We ran r2SCAN on HSE06 geometries on a complex of Zr replacing Hf and Ta replacing Hf in o-HfO₂ (Pca2₁) (charge 0, spin 1/2, about C1 symmetry, nucleus: O with 3 Hf at 2.12 to 2.24 Å and 1 Ta at 2.13 Å, 2.13 Å from the atom with the most spin) (remark: the electron may be partly the host's own) and found that its ¹⁷O nuclear quadrupole coupling e²Qq/h is -1.87 MHz and its atomic spin population (Voronoi partitioning) is 0.041 electrons.
We ran RPBE on rescaled r2SCAN geometries on helium trapped by the silicon vacancy in Ni₃Si (Pm3̄m) (He with 12 Ni in its coordination shell, energy to create the vacancy included, uptake from He gas, Si removed to a pure Si reservoir) (remark: not checked against measurements) and found that its solution energy without ZPE correction is 5.02 eV and its ZPE-corrected solution energy (ZPE from r2SCAN) is 5.09 eV.
We ran GGA-PBEsol on the band of the rock of CH3 bonded to C (mixed with the C-O stretch of O bonded to C and Hf; the 2nd highest in wavenumber of 5 such; 2 modes per cell) at the reacting site after the step O-H* + Hf(OiPr)4 → O-Hf(OiPr)3* + iPrOH on α-cristobalite SiO₂(101) with a single-silanol density of 4.9 nm⁻² (simulation cell of 1.6 nm²) (remark: such values missed their lab check in r2SCAN+rVV10; another conformer than in r2SCAN+rVV10; the product may have lower forms) and found that its mean harmonic wavenumber weighted by IR intensity is 1107 cm⁻¹.
We ran r²SCAN on nitrogen trapped by the titanium vacancy in Ti₂AlC (P6₃/mmc) (remark: not checked against measurements; the lone vacancy reconstructs, with one Al atom moved from its own site to a site of Ti) and found that its log₁₀(N_vac/N_host) for a trapped N fraction of 0.5 at T = 100 °C is -3.5, its log₁₀(N_vac/N_host) for a trapped N fraction of 0.5 at T = 400 °C is -2.5 and its log₁₀(N_vac/N_host) for a trapped N fraction of 0.5 at T = 800 °C is -2.0.
When an O atom (bonded to 1 In, 1 Ga and 2 Zn; 3.61 Å from the defect) at interstitial H (charge -1; as H on metal; nearest metals In at 1.8 Å, Zn at 2.4 Å, Zn at 2.5 Å, In at 2.8 Å and Zn at 3.0 Å) in amorphous In-Ga-Zn-O (In:Ga:Zn = 2:1:3) is calculated with r²SCAN (remark: such values missed their lab check; a learned potential made the glass; usually not the lowest form at this charge), the ¹⁷O quadrupolar coupling constant C_Q is -2.83 MHz and the EFG tensor asymmetry is 0.31.
We ran HSE06 on r2SCAN geometries on an O atom (bonded to 2 Ga and 1 Zn; 3.68 Å from the defect) at interstitial H (charge -1; as H on metal; nearest metals Zn at 1.6 Å, Ga at 1.9 Å, Ga at 2.9 Å, Ga at 2.9 Å and Ga at 3.0 Å) in amorphous GaZnO_x (Ga/Zn = 2/1) (remark: such values missed their lab check; a learned potential made the glass; usually not the lowest form at this charge) and found that its ¹⁷O quadrupolar coupling constant C_Q is 5.03 MHz.
When antimony-doped AlN, rocksalt phase, doping level 4.17% of cation sites (fully relaxed Al₄₆Sb₂N₄₈ supercell, one special quasi-random structure) is calculated with GGA-PBEsol (remark: the same calculation in r2SCAN+rVV10 missed its lab check), the relative energy (wurtzite phase = 0) is 293.2 meV per formula unit.
When a complex of Ta replacing Hf and Sc replacing Hf in HfZrO₄ (Pc) (polar orthorhombic phase, Hf and Zr in alternate (001) planes, charge +1, spin 1/2, about C1 symmetry, nucleus: Sc with 7 O at 2.11 to 2.42 Å, part of the defect, 2.16 Å from the atom with the most spin) is calculated with PBEsol on HSE06 geometries (remark: not checked against measurements), the CQ(⁴⁵Sc) is -13.6 MHz.
When gaseous SbMe2(OSiMe3)⁻ (doublet, anion of: dimethyl(trimethylsiloxo)antimony) is calculated with ωB97X-D3(BJ) (remark: the ion is at best metastable), the zero-point energy correction is 5.064 eV.
When the etch step (*Si)(*SiH)2Si• + CCl4(g) → (*Si)(*SiH)2SiCl + CCl3(g) (the dangling bond taking Cl from CCl4) on hydrogen-terminated silicon (110) with one Si-H bond per top-layer atom (in-plane cell area of 1.25 nm²) is calculated with HSE06-D3(BJ)//r2SCAN+rVV10 (remark: its k-points omit Γ, so the gap may be too wide), the calculated thin-slab energy gap before the reaction step, taking surface states into account is 1.57 eV, the pre-reaction highest occupied energy level of the slab with respect to vacuum is -5.28 eV, the lowest unoccupied level of the slab relative to the vacuum level before reaction is -3.71 eV, the calculated post-step slab gap (thin slab, incl. surface states, free of gaseous products) is 2.52 eV, the highest occupied energy level of the slab relative to vacuum after the reaction step and removal of any gaseous product is -5.72 eV and the bottom of the slab's unoccupied states relative to vacuum at the end of the step, with any evolved gas removed is -3.20 eV.
We ran HISS on an O vacancy near the interface of amorphous Al2O3 on ZnO(11-20) (2.3 Å into the amorphous Al2O3 from interface 2, at a site bonded to 3 Al) (remark: one site in one model; a nearby site is lower; a lower state of another sort isn't counted; not converged with the cell's size; a lower structure may be missing; the same calculation in HSE06 missed its lab check) and found that its Et − Ev (+2/+1), ZnO is 2.49 eV.
When the ligand transfer F* + SiCl2(CH3)2 → Cl* + SiFCl(CH3)2, which hands Cl to a top Al atom (originally bonded to 5 F) on α-AlF₃ (112̄0) surface (cell area 1.39 nm²) is calculated with r2SCAN+rVV10 (remark: not checked against measurements), the pre-reaction adsorption energy, negative for a bound state is -1.18 eV, the reaction energy at infinite separation of both reactants and products is -0.20 eV, the ΔE_rxn (separated reactants → adsorbed products, before desorption) is -1.13 eV and the desorption energy of the product molecule is 0.93 eV.
We ran RPBE//r2SCAN+rVV10 on the reaction HCl(g) → Cl(surface) + 1/2 H2(g) on initially bare Rh(111), after adsorbing 4.0 Cl per nm² (0.75 nm² cell) (remark: r2SCAN+rVV10 missed its lab check; r2SCAN+rVV10's magnetism here may be an artefact) and found that its mean energy change of the reaction on going from zero to this coverage is -0.71 eV.
We ran RPBE//r2SCAN+rVV10 on the reaction O-H* + SiH(NMe2)3 → O-SiH(NMe2)2* + HNMe2 (first ligand exchange) on hydroxylated α-Al2O3(0001), with 5.1 terminal OH and 5.1 bridging OH per nm² (1.37 nm² cell) (remark: not checked against measurements) and found that its adsorption energy prior to reaction, negative for binding is 0.55 eV, its E_rxn (separated products vs. separated reactants) is -0.55 eV, its energy change from the separated reactants to the separated products, at the energetically preferred site found is -0.27 eV, its ΔE_rxn from the separated reactants to the adsorbed products, prior to desorption is -0.18 eV and its desorption energy E_des (gaseous product) is -0.37 eV.
When the aqueous conversion of [Ti(SO4)2(H2O)4] (pentagonal bipyramidal, singlet, ligand bound by 3 sulfuryl O) to [Ti(HSO4)(SO4)(OH)(H2O)3] (octahedral, singlet, ligand bound by 2 sulfuryl O, protonated at sulfuryl O) (balanced by liquid water; ligand, in any protonation state: sulfate) is calculated with PBE0-D3(BJ)/SMD//B3LYP-D4 with no outer waters (remark: not checked against measurements), the standard Gibbs energy difference (products − reactants) at 25 °C is -20.4 kJ mol⁻¹.
When the reaction Br(g) → Br(surface) on bare Ru(101̄0) following bromine adsorption, 8.7 × 10¹⁴ cm⁻² Br added (cell area 0.92 nm²) is calculated with rev-vdW-DF2//r2SCAN+rVV10 (remark: r2SCAN+rVV10 missed its lab check; r2SCAN+rVV10's magnetism here may be an artefact), the mean energy change of the reaction on going from zero to this coverage is -3.40 eV.
When interstitial O atom in the vicinity of the a-HfO₂/a-In₂O₃ interface (layer: amorphous In₂O₃, distance from interface 2: 5.0 Å, bonded atoms: 2 In + 1 O (charge +2), 3 In (charge -2)) is calculated with HSE (remark: one site in one model; one charge is only metastable; the glass itself may hold the carrier; includes a wider rearrangement of the stack; the defect moves or rebonds away from this site; not converged with the cell's size; this method missed its lab check; includes rebonding), the ΔQ between the relaxed geometries of charge states 0 and -2 is 18.9 amu^½ Å.
When an O atom (bonded to 2 Ga and 1 Zn; 3.37 Å from the defect) at interstitial H (charge -1; as a hydroxyl; nearest metals Ga at 2.4 Å, Ga at 2.5 Å, Zn at 2.8 Å, Ga at 2.9 Å and Ga at 3.0 Å) in amorphous GaZnO_x (Ga/Zn = 5/1) is calculated with LAK on r2SCAN geometries (remark: such values missed their lab check; a learned potential made the glass; metals trap two of the electrons; includes a lasting rearrangement of the glass), the ¹⁷O quadrupolar coupling constant C_Q is 5.53 MHz.
When the band of the antisymmetric C-H stretch of CH3 bonded to N (the 2nd highest in wavenumber of 3 such; 4 modes per cell) at the reacting site after the step N-H* + Hf(NMe2)4 → N-Hf(NMe2)3* + HNMe2 on β-Si3N4(10-10) with 4.5 NH2 and 4.5 NH per nm² (1.3 nm² cell) is calculated with r2SCAN+rVV10 (remark: such values missed their lab check in r2SCAN+rVV10; the product may have lower forms), the mean harmonic wavenumber weighted by IR intensity is 2947 cm⁻¹, the Morse estimate of the anharmonic vibrational wave number is 2817 cm⁻¹ and the harmonic frequency with H replaced by D is 2181 cm⁻¹.
When the aqueous half-reaction [VOF3(OH)(H2O)]⁻ + e⁻ ⇌ [VOF3(OH)]²⁻ + H2O is calculated with ωB97M-V/SMD//B3LYP-D4 with no outer waters and a literature proton hydration energy (remark: this method missed its lab check; the method's mean absolute error on like measurements is 0.49 V), the standard reduction potential vs. SHE is 0.69 V.
When wurtzite ZnO with Sc on 12.5% of the cation sites and compensating vacancies on 6.25% of the cation sites (stress-free, one quasi-random Zn39Sc6O48 cell, single domain) is calculated with GGA-PBEsol (remark: not checked against measurements), the stiffness matrix element C11 is 169 GPa, the stiffness matrix element C12 is 105 GPa, the stiffness matrix element C13 is 88 GPa, the stiffness matrix element C33 is 146 GPa and the stiffness matrix element C44 is 34 GPa.
We ran DD-PBE0 on HSE06 geometries on a complex of Mg replacing Ga and Cl replacing O in beta-Ga₂O₃ (charge +1, spin 1/2, on the O site with 3 Ga at a mean 1.91 Å and the Ga site with 6 O at a mean 2.00 Å, about C1 symmetry, nucleus: Mg with 5 O at 1.95 to 2.17 Å and 1 Cl at 2.40 Å, part of the defect, 2.17 Å from the atom with the most spin) (remark: the isotropic part lacks core polarization) and found that its ²⁵Mg isotropic hyperfine coupling constant is 1.77 MHz and its b(²⁵Mg) = (A∥ − a)/2 is -0.28 MHz.
We ran r2SCAN+rVV10 on SiMe4 adsorbed on fluorinated anatase TiO2(101), with 5.2 terminal F and 5.2 bridging F per nm² (coverage 0.86 per nm², intact) and found that its adsorption-induced deformation energy of the surface is 0.00 eV, its deformation energy of the adsorbate is 0.00 eV, its interaction energy of adsorbate and substrate frozen in their adsorbed geometries is -0.35 eV and its nonlocal dispersion contribution to the adsorption energy is -0.28 eV.
When the surface reaction BH₃_ads → BH₂_ads + H_ads on Mo(321) with 16.2 × 10¹⁴ cm⁻² of preadsorbed B (A = 1.11 nm²) is calculated with harmonic transition-state theory on optB88-vdW//rev-vdW-DF2 (remark: the same calculation in rev-vdW-DF2 missed its lab check on clean surfaces' barriers; the barrier may be too high, as the path starts above the reactants' lowest state; the surface itself rearranges; the layer rearranges into a higher form than its reference, and a lower one may exist; the search may have missed a lower arrangement of the layer), the log10 kf(200 °C) in s⁻¹ is 6.6, the log10 kf(300 °C) in s⁻¹ is 7.8, the log10 kf(400 °C) in s⁻¹ is 8.6, the log10 of the reverse rate constant in s⁻¹ at 300 °C, per site at unit coverages is 7.5 and the log10 γ at 300 °C, γ = reaction probability per gas-surface collision is 0.0.